the reaction N2H4* + O* → NH2NH* + OH* on Ru(0001) precovered with 9.8 O per nm² (periodic surface cell of 1.02 square nanometres) was studied in harmonic transition-state theory on r2SCAN+rVV10//rev-vdW-DF2 (remark: the same calculation in rev-vdW-DF2 missed its lab check on clean surfaces' barriers; the layer rearranges into a higher form than its reference, and a lower one may exist), where its log10(kf/s⁻¹) at 200 °C, per site at unit coverages equals 6.3, its log10(kf/s⁻¹) at 300 °C, per site at unit coverages equals 7.4, its log10(kf/s⁻¹) at 400 °C, per site at unit coverages equals 8.2 and its log10 kb (s⁻¹ per site, unit coverages) at 300 °C equals 4.9.
Within harmonic transition-state theory on rev-vdW-DF2, the surface reaction TiBr2(ads) + H(ads) → TiBr(ads) + HBr(ads) on Si-terminated C49 TiSi2(021) (a < c < b setting) (remark: this method missed its lab check on barriers) is found to have a log10(kf/s⁻¹) at 200 °C, per site at unit coverages of -3.1, a log10(kf/s⁻¹) at 300 °C, per site at unit coverages of -0.3, a log10(kf/s⁻¹) at 400 °C, per site at unit coverages of 1.8 and a log10 kb (s⁻¹ per site, unit coverages) at 300 °C of 11.3.
Within harmonic transition-state theory on RPBE//rev-vdW-DF2, the surface reaction between Al(CH3)3* and MoF6* giving Al(CH3)3F* and MoF5* on molybdenum (110) (remark: an adsorbed state has a lower form, perhaps behind a barrier; only an estimate, as no saddle converged) is found to have a log10(kf/s⁻¹) at 200 °C, per site at unit coverages of 12.8, a log10(kf/s⁻¹) at 300 °C, per site at unit coverages of 12.8 and a log10(kf/s⁻¹) at 400 °C, per site at unit coverages of 12.8.
the splitting of surface-bound NO into adsorbed nitrogen and oxygen atoms on Al/Rh-terminated RhAl(110) was studied in harmonic transition-state theory on r2SCAN+rVV10//rev-vdW-DF2 (remark: the same calculation in rev-vdW-DF2 missed its lab check on barriers), where its log10(kf/s⁻¹) at 200 °C equals 8.6, its log10(kf/s⁻¹) at 300 °C equals 9.2, its log10(kf/s⁻¹) at 400 °C equals 9.7 and its log10 kb (s⁻¹ per site, unit coverages) at 300 °C equals -12.0.
the reaction MoH2Cp2* + H* → MoHCp2* + H2* on Si-terminated hexagonal MoSi2(10-11) was studied in harmonic transition-state theory on rev-vdW-DF2 (remark: this method missed its lab check on barriers), where its log10(kf/s⁻¹) at 200 °C, per site at unit coverages equals 3.9, its log10(kf/s⁻¹) at 300 °C, per site at unit coverages equals 5.4 and its log10(kf/s⁻¹) at 400 °C, per site at unit coverages equals 6.5.
the dissociation of adsorbed CH3CHNCH3 to adsorbed CH3CNCH3 and H on Sc/Si-terminated ScSi(010) (unit cell with c < a < b) was studied in harmonic transition-state theory on RPBE//rev-vdW-DF2 (remark: the program warned about an electronic state), where its log10(kf/s⁻¹) at 200 °C equals 6.6, its log10(kf/s⁻¹) at 300 °C equals 7.8, its log10(kf/s⁻¹) at 400 °C equals 8.6, its log10 kb (s⁻¹ per site, unit coverages) at 300 °C equals 6.1 and its log₁₀ of the surface reaction probability per collision from the gas phase at 300 °C equals -3.7.
the reaction CH2CHCHC* → CHCHCHC* + H* on Si-terminated NbSi2(10-12) was studied in harmonic transition-state theory on rev-vdW-DF2 (remark: this method missed its lab check on barriers), where its log10(kf/s⁻¹) at 200 °C equals 6.3, its log10(kf/s⁻¹) at 300 °C equals 7.5, its log10(kf/s⁻¹) at 400 °C equals 8.4 and its log10 kb (s⁻¹ per site, unit coverages) at 300 °C equals 3.1.
SiBrI2(a) → SiI2(a) + Br(a) on the Si-terminated (10-12) face of TaSi2 was studied in harmonic transition-state theory on RPBE//rev-vdW-DF2, where its log10(kf/s⁻¹) at 200 °C equals 9.6, its log10(kf/s⁻¹) at 300 °C equals 10.1, its log10(kf/s⁻¹) at 400 °C equals 10.4 and its log10 kb (s⁻¹ per site, unit coverages) at 300 °C equals 8.2.
Within harmonic transition-state theory on optB88-vdW//rev-vdW-DF2, the elementary step CH3F* → CH3* + F* on β-Mo2N(001) (Mo/N termination) (remark: the same calculation in rev-vdW-DF2 missed its lab check on barriers) is found to have a log10(kf/s⁻¹) at 200 °C of 5.1, a log10(kf/s⁻¹) at 300 °C of 6.2, a log10(kf/s⁻¹) at 400 °C of 7.0, a log10 kb (s⁻¹ per site, unit coverages) at 300 °C of -10.3 and a log₁₀ of the surface reaction probability per collision from the gas phase at 300 °C of -4.5.
MoO2Br2(a) → MoO2Br(a) + Br(a) on the Si-terminated (110) face of Mo3Si was studied in harmonic transition-state theory on RPBE//rev-vdW-DF2 (remark: it probably has a faster way to split), where its log10(kf/s⁻¹) at 200 °C equals 10.5, its log10(kf/s⁻¹) at 300 °C equals 10.9, its log10(kf/s⁻¹) at 400 °C equals 11.3, its log10 kb (s⁻¹ per site, unit coverages) at 300 °C equals 7.9 and its log₁₀ of the surface reaction probability per collision from the gas phase at 300 °C equals 0.0.
the elementary step CHCHCHCHCHCHCC* + * → CHCHCHCC* + CHCHCH* on Cu(111) was studied in harmonic transition-state theory on optB88-vdW//rev-vdW-DF2 (remark: the same calculation in rev-vdW-DF2 missed its lab check on barriers), where its log10(kf/s⁻¹) at 200 °C equals -1.7, its log10(kf/s⁻¹) at 300 °C equals 0.9, its log10(kf/s⁻¹) at 400 °C equals 2.7 and its log10 kb (s⁻¹ per site, unit coverages) at 300 °C equals 10.5.
CH3Cl(ads) → CH3(ads) + Cl(ads) on HfSi(210) (Si termination, b < c < a setting) was studied in harmonic transition-state theory on rev-vdW-DF2 (remark: this method missed its lab check on barriers), where its log10(kf/s⁻¹) at 200 °C equals 5.9, its log10(kf/s⁻¹) at 300 °C equals 7.1, its log10(kf/s⁻¹) at 400 °C equals 8.0, its log10 kb (s⁻¹ per site, unit coverages) at 300 °C equals -4.2 and its log₁₀ of the surface reaction probability per collision from the gas phase at 300 °C equals -1.6.
Within harmonic transition-state theory on optB88-vdW//rev-vdW-DF2, the reaction CH2* → CH* + H* on Ir(111) precovered with 5.8 I per nm² (1.03 nm² cell) (remark: the same calculation in rev-vdW-DF2 missed its lab check on clean surfaces' barriers; an adsorbed state may be short-lived; the saddle is mainly another motion than the bond's breaking) is found to have a log10(kf/s⁻¹) at 200 °C of 11.6, a log10(kf/s⁻¹) at 300 °C of 11.8 and a log10(kf/s⁻¹) at 400 °C of 12.0.
Within harmonic transition-state theory on rev-vdW-DF2, Al–Cl bond scission in AlCl* to give Al* and Cl* on Al-terminated RuAl(100) (remark: this method missed its lab check on barriers) is found to have a log10(kf/s⁻¹) at 200 °C of 10.2, a log10(kf/s⁻¹) at 300 °C of 10.6, a log10(kf/s⁻¹) at 400 °C of 10.9, a log10 kb (s⁻¹ per site, unit coverages) at 300 °C of 9.7 and a log₁₀ of the surface reaction probability per collision from the gas phase at 300 °C of 0.0.
Within harmonic transition-state theory on RPBE//rev-vdW-DF2, the reaction TiCpCl2* → TiCl2* + (Cp)* on N/Ti-terminated TiN(100) (remark: DFT didn't follow the whole path) is found to have a log10(kf/s⁻¹) at 200 °C of -1.0, a log10(kf/s⁻¹) at 300 °C of 1.6, a log10(kf/s⁻¹) at 400 °C of 3.4 and a log10 kb (s⁻¹ per site, unit coverages) at 300 °C of 9.8.
*C2H6 → *C2H5 + *H over Pt(111) was studied in harmonic transition-state theory on RPBE//rev-vdW-DF2 (remark: the reactant is unbound in this method, so this means little), where its log10(kf/s⁻¹) at 200 °C equals 3.3, its log10(kf/s⁻¹) at 300 °C equals 4.8 and its log10(kf/s⁻¹) at 400 °C equals 5.8.